DFT results

O-vacancy defect close to the Al2O3 (amorphous)/ZnO(11-20) heterointerface, 3-coordinated site (all Al) in amorphous Al2O3, 4.2 Å away from interface 2 | DFT-HSE06 (remark: one site in one model; one charge is only metastable; not converged with the cell's size; a lower structure may be missing; this method missed its lab check) | transition level above valence band of amorphous Al2O3 (+2/0): 4.26 eV | transition level below conduction band of amorphous Al2O3 (+2/0): 1.17 eV
cubic Sc2O3, Mg(Sc)-N(O) pair, charge 0, on the Sc site with 6 O at 2.08 to 2.16 Å, atom: Mg with 5 O at 1.97 to 2.14 Å, part of the defect | DFT-r2SCAN | Bader charge of Mg (ground state): 1.68 e
W [Im-3m], (501) surface, unreconstructed, vicinal to (100) | RPBE on rescaled PBEsol geometries (remark: not checked against measurements) | work function: 3.87 eV [experiment: W (Im-3m): work function = 4.63 eV]
gas-phase ligand exchange Rh(Me-amd)(CO)2 + AlCl3 → RhCl(CO)2 + Al(Me-amd)Cl2, Me-amd: N,N'-dimethylacetamidinate | ωB97X-D3(BJ) | Rh-Cl distance (new bond in the first product): 2.24 Å | Rh-Cl Mayer bond order (new bond in the first product): 0.84 | Hirshfeld charge on the Rh in the first product: 0.27 e | Al-N distance (new bond in the second product): 1.90 Å | Al-N Mayer bond order (new bond in the second product): 1.46 | Hirshfeld charge on the Al in the second product: 0.46 e
initially bare Cu(111), after adding 9.1 Cl per nm², one impact of a neutral 15 eV Ar atom, incident along the normal, aimed at a point 0.1 Å from the highest Cu atom, on a line that passes 1.83 Å from Cl 1.6 Å above the top and 1.97 Å from Cl 1.6 Å above the top, slab at 0 K, depths below the host's highest atom, negative above it | r²SCAN molecular dynamics (remark: one trajectory, not a mean) | kinetic energy of the slab (at 1.3 fs): 0.00 eV | kinetic energy of the slab (at 8.9 fs): 0.00 eV | kinetic energy of the slab (at 16.7 fs): 0.01 eV | kinetic energy of the slab (at 25 fs): 0.32 eV | kinetic energy of the slab (at 31 fs): 1.40 eV | kinetic energy of the slab (at 38.9 fs): 4.41 eV
Zn-substituted 4H-SiC (P63mc, 2.78% of C atoms replaced, dopant density 1.3×10²¹ cm⁻³), ordered array of neutral impurities on hexagonal (h) sites, 4 nearest-neighbor Si, pure host's r2SCAN lattice, local symmetry 3m, spin-orbit coupling neglected | DFT-r2SCAN (remark: not checked against measurements; another form is close in energy, and other methods may prefer it) | shift of the valence band edge on doping (aligned at the host's cores): -0.151 eV | spectral weight kept by the valence band edge: 81 % | share of the valence band edge on Zn: 0.7 % | shift of the conduction band edge on doping (aligned at the host's cores): 0.070 eV | spectral weight kept by the conduction band edge: 91 % | share of the conduction band edge on Zn: 4.9 %
SiO2/Si0.75Ge0.25(001) stack with the Si0.75Ge0.25 coherently strained to silicon, O atom (bonded to 2 Si at 1.62 to 1.68 Å with an angle of 124°; 2.6 Å from the defect's centre; 1.5 Å into the amorphous SiO2 from the interface) at an O vacancy (charge 0; 1.8 Å into the amorphous SiO2 from the interface) in a stack | r²SCAN ΔSCF on HSE06 geometries (remark: atoms' shifts narrowly missed their lab check; one small model of the interface; the alloy is an ordered stand-in) | core-level O 1s binding-energy shift (relative to the mean line inside the amorphous SiO2 without the defect): -1.17 eV
the reaction Si3H8* → SiH3SiH2SiH2* + H* on Ni/Si-terminated NiSi(111) precovered with 6.9 Cl per nm², 1.16 nm² cell | RPBE//rev-vdW-DF2 (remark: it binds differently on the clean surface) | energy of the transition state less that on the clean surface, both relative to the gas: 0.67 eV